Calculated properties

CaPdRuGe2 (space group I-4m2) | optB86b-vdW | density of electronic states g(E) within roughly 0.2 eV on either side of the Fermi level: 0.360 states/eV per atom
PtAgCu (space group P3m1) | GGA-PBEsol | density of electronic states g(E) within roughly 0.2 eV on either side of the Fermi level: 0.352 states/eV per atom | average Fermi velocity: 8.554 10⁵ m/s | GH: 64.96 GPa | Young's modulus (Voigt–Reuss–Hill average): 174.6 GPa | elastic modulus C11: 315.8 GPa | elastic modulus C12: 137.6 GPa
HfZr2C2N (space group P-3m1, trigonal), on the lattice of Zr2NbC2N | GGA-PBEsol | density of electronic states g(E) within roughly 0.2 eV on either side of the Fermi level: 0.173 states/eV per atom | Drude plasma energy ħω_p averaged over directions: 5.445 eV | basal-plane Drude plasma energy ħω_p: 5.786 eV | c-axis unscreened plasma energy: 4.689 eV | direction-averaged ρλ: 14.74 10⁻¹⁶ Ω m² | product of resistivity and electron mean free path in the ab plane: 13.04 10⁻¹⁶ Ω m²
Re2NbZr (space group P4/mmm, tetragonal), +1.12% shear strain between [100] and [001] | GGA-PBEsol | density of electronic states g(E) within roughly 0.2 eV on either side of the Fermi level: 0.588 states/eV per atom | average Fermi velocity: 5.504 10⁵ m/s | E(ε) − E(0): 0.619 meV atom⁻¹ | shear stress τ: 1.089 GPa
InCu2 (space group Fd-3m, cubic) | rMS-RPBEl (remark: doubtful: the average over energy may be far from the value at the Fermi level itself, and can even change the other way) | density of electronic states g(E) within roughly 0.2 eV on either side of the Fermi level: 0.232 states/eV per atom
Zn2RhSc3 (space group P4/mmm, tetragonal) | GGA-PBEsol | density of electronic states g(E) within roughly 0.2 eV on either side of the Fermi level: 0.754 states/eV per atom
PtRh2Ru (space group I-4m2, tetragonal), +1.5% uniaxial strain along [001], other dimensions held | r²SCAN | density of electronic states g(E) within roughly 0.2 eV on either side of the Fermi level: 1.188 states/eV per atom | average Fermi velocity: 4.559 10⁵ m/s | E(ε) − E(0): 4.339 meV atom⁻¹ | uniaxial stress (tension positive): 6.543 GPa
Mo2Ge3 (space group I4/mmm, tetragonal) | DFT-LDA | density of electronic states g(E) within roughly 0.2 eV on either side of the Fermi level: 0.594 states/eV per atom
Ti3VAl2N2 (space group P3m1) | OFR2 | density of electronic states g(E) within roughly 0.2 eV on either side of the Fermi level: 0.539 states/eV per atom
AuIn4Sb5 (space group Imm2, orthorhombic), on the lattice of In4GaSb5 | r²SCAN | density of electronic states g(E) within roughly 0.2 eV on either side of the Fermi level: 0.481 states/eV per atom
TiHfSi (space group Fmmm, orthorhombic) | GGA-PBEsol | density of electronic states g(E) within roughly 0.2 eV on either side of the Fermi level: 0.509 states/eV per atom | GH: 100.6 GPa | Young's modulus (Voigt–Reuss–Hill average): 245.4 GPa | Drude plasma energy ħω_p averaged over directions: 3.112 eV | direction-averaged ρλ: 19.29 10⁻¹⁶ Ω m² | Hill-averaged Poisson ratio: 0.219
KSeS7 (space group Cm, monoclinic) | r2SCAN+D3(BJ) | density of electronic states g(E) within roughly 0.2 eV on either side of the Fermi level: 0.303 states/eV per atom
SnAl5 (space group Cmmm, orthorhombic) | DFT-LDA | density of electronic states g(E) within roughly 0.2 eV on either side of the Fermi level: 0.401 states/eV per atom
La2CuNi2 (space group Immm) | HSE | density of electronic states g(E) within roughly 0.2 eV on either side of the Fermi level: 0.609 states/eV per atom
In3Ti4 (space group P6/mmm, hexagonal) | HSE | density of electronic states g(E) within roughly 0.2 eV on either side of the Fermi level: 0.363 states/eV per atom
Ru3P2 (space group P-3m1) | GGA-PBEsol | density of electronic states g(E) within roughly 0.2 eV on either side of the Fermi level: 0.536 states/eV per atom | GH: 97.85 GPa | Young's modulus (Voigt–Reuss–Hill average): 259.5 GPa | elastic modulus C11: 397.9 GPa | elastic modulus C12: 225.7 GPa | elastic modulus C13: 183.1 GPa
Sc2InYTe2 (space group P4mm, tetragonal) | LDA+SOC | density of electronic states g(E) within roughly 0.2 eV on either side of the Fermi level: 1.026 states/eV per atom
ZnPd3 (space group P-6m2, hexagonal) | HSE | density of electronic states g(E) within roughly 0.2 eV on either side of the Fermi level: 0.400 states/eV per atom | average Fermi velocity: 6.615 10⁵ m/s
rock salt CrC, -0.8% biaxial strain in the (110) plane | optB88-vdW | density of electronic states g(E) within roughly 0.2 eV on either side of the Fermi level: 0.971 states/eV per atom | average Fermi velocity: 2.532 10⁵ m/s | spin polarisation of the electronic states near the Fermi level: 53.48 % | maximum local spin moment: 1.489 μB
GaAuCa4 (space group P4/mmm, tetragonal) | r²SCAN | density of electronic states g(E) within roughly 0.2 eV on either side of the Fermi level: 0.659 states/eV per atom | Drude plasma energy ħω_p averaged over directions: 4.088 eV | basal-plane Drude plasma energy ħω_p: 4.165 eV | c-axis unscreened plasma energy: 3.929 eV | direction-averaged ρλ: 18.67 10⁻¹⁶ Ω m² | product of resistivity and electron mean free path in the ab plane: 18.39 10⁻¹⁶ Ω m²
Ag2Y2Te (space group P-6m2, hexagonal), on the lattice of Y2Cu2Te | GGA-PBEsol | density of electronic states g(E) within roughly 0.2 eV on either side of the Fermi level: 0.546 states/eV per atom
AgAuSrBa (space group F-43m, cubic) | MS-PBEl | density of electronic states g(E) within roughly 0.2 eV on either side of the Fermi level: 0.738 states/eV per atom | average Fermi velocity: 5.258 10⁵ m/s
CuGePS (space group R3m, rhombohedral) | DFT-LDA | density of electronic states g(E) within roughly 0.2 eV on either side of the Fermi level: 0.080 states/eV per atom
CuRhZr4 (space group Cmmm, orthorhombic), on the lattice of Ti4RhCu | HSE03+SOC | density of electronic states g(E) within roughly 0.2 eV on either side of the Fermi level: 0.342 states/eV per atom